Calculated properties

Q: What does DFT-r2SCAN give for Hf₂FeIr₃ (Cmmm) (under uniaxial strain of +1.5% in the [001] direction, other dimensions fixed)?
A: The density of states within about 0.2 eV of the Fermi energy is 0.531 states/eV per atom, the degree of spin polarisation around E_F is -29.79 % and the maximum local spin moment is 2.676 Bohr magnetons.

Q: What does DFT-PBEsol give for Pd₁₂CoSn₃ (P4/mmm)?
A: The cell volume per atom is 15.2 Å^3/atom.

Q: What does r2SCAN+D3(BJ) give for TaPtSe₄ (P2/m) (under 0.5 GPa pressure)?
A: The cell volume per atom is 22.4 Å^3/atom.

Q: What does OFR2 give for Nb₄V₂Mo₃ (P3̄m1) ((0001) plane strained biaxially by -1%)?
A: The density of states within about 0.2 eV of the Fermi energy is 1.084 states/eV per atom.

Task: estimate the SG4 result for Zr₂Nb₂B₃ (C2/m).
Answer: density of states within about 0.2 eV of the Fermi energy 0.533 states/eV per atom

Task: estimate the PBEsol+DMFT result for CoNi4 (I4/m) (+1.5% shear strain between [110] and [001]).
Answer: largest local d moment surviving at long times in the paramagnet 1.263 Bohr magnetons, max. d-shell μ_inst 1.746 Bohr magnetons and mass enhancement factor 2.584

Q: What does EV93 give for TiAg (Pm3̄m) (lattice parameters set to TiCo values)?
A: The density of states within about 0.2 eV of the Fermi energy is 1.568 states/eV per atom and the average Fermi velocity is 2.815 10⁵ m/s.

Task: estimate the PET-OMat-S (machine-learned potential) result for TaWIrPt5 (Amm2).
Answer: polycrystalline shear modulus in the Voigt-Reuss-Hill approximation 103.7 GPa, Young's modulus (Voigt–Reuss–Hill average) 275.8 GPa, ν (Hill average) 0.329, longitudinal sound speed in the polycrystalline material 4.469 km/s, polycrystalline shear wave velocity 2.254 km/s and Debye temperature Θ_D from the average sound velocity 301.3 K

Q: What does LDA+U give for cubic Sr2NiWO6 (Fm-3m)?
A: The magnetic moment per atom is 0.20 μB per atom.

Task: estimate the DFT-HSE06 result for MgIn₂SnN₄ (Pmm2).
Answer: computed minimum direct band gap 1.337 eV

Task: estimate the rVV10 result for BaBiTe₂F (C2/m).
Answer: enthalpy of formation -1.66 eV/atom

Q: What does TM give for Ta₄GaGeC₂ (P6̄m2) (remark: doubtful: it includes the strain energy of another functional's geometry)?
A: The enthalpy of formation is -0.60 eV/atom.

Task: estimate the DFT-r2SCAN result for Sr₂Ca₂SbBiO (I4mm).
Answer: effective mass of electrons 0.21 m₀

Task: estimate the DFT-r2SCAN result for In2Al3PAs4 (Imm2).
Answer: unit-cell parameter a 4.094 Å, lattice parameter b 4.105 Å, cell length c 29.05 Å, ρ_calc 4.362 g/cm^3 and average nearest-neighbour interatomic distance 2.477 Å

Q: What does HSE06+D3 give for C₁₆H₁₁N₃ (P1̄)?
A: The computed electronic band gap is 2.57 eV.

Task: estimate the PET-OMat-S (machine-learned potential) result for Heusler TiNi₂Al.
Answer: enthalpy of formation -0.63 eV/atom

Q: What does PET-OMat-S (machine-learned potential) give for Mg₆MnAs₂ (P6̄2m)?
A: The compression modulus is 57 GPa.

Q: What does MACE-MPA-0 (machine-learned potential) give for orthorhombic SrCuO₂ (under uniaxial strain of -2% in the [010] direction)?
A: The E_strained − E_unstrained is 2.129 meV atom⁻¹ and the σ_uniaxial (tensile > 0) is -2.436 GPa.

Q: What does DFT-r2SCAN give for L21 InMnAu₂?
A: The cell volume per atom is 18.0 Å^3/atom.

Task: estimate the PET-OMat-S (machine-learned potential) result for CuCo₃Au₃In₃ (P3m1).
Answer: compression modulus 99 GPa

Task: estimate the mTASK result for Pb2SnTi3O9 (Cmmm).
Answer: median energy of optical excitations 6.573 eV

Task: estimate the DFT-PBEsol result for SrCu₃Ge₄O₁₂ (Im3̄) ((001) plane strained biaxially by -1%).
Answer: cell volume per atom 9.6 Å^3/atom

Q: What does DFT-r2SCAN give for Ti₂Ir₂Co₂ZnAl (P4̄m2)?
A: The unit-cell parameter a is 4.229 Å, the cell length c is 5.971 Å, the ρ_calc is 10.73 g/cm^3 and the average nearest-neighbour interatomic distance is 2.579 Å.

Task: estimate the DFT-r2SCAN result for Zr3Co3Zn2Hg (Amm2) (Amm2 order with 33% unlike pairs).
Answer: density of states within about 0.4 eV of the Fermi energy 0.751 states/eV per atom, degree of spin polarisation around E_F -13.02 % and maximum local spin moment 0.880 Bohr magnetons